Simulation summary

At the r2SCAN level, an N vacancy in a stack of amorphous HfO2 sandwiched between TiN(001) electrodes (6-fold Ti-coordinated site in the electrode, 4.2 Å from interface 1, 8.6×10¹³ cm⁻²) (remark: one site in one model; only its sign was checked against measurements) shows a shift of the electron barrier (positive if the effective work function rises) of 0.01 eV.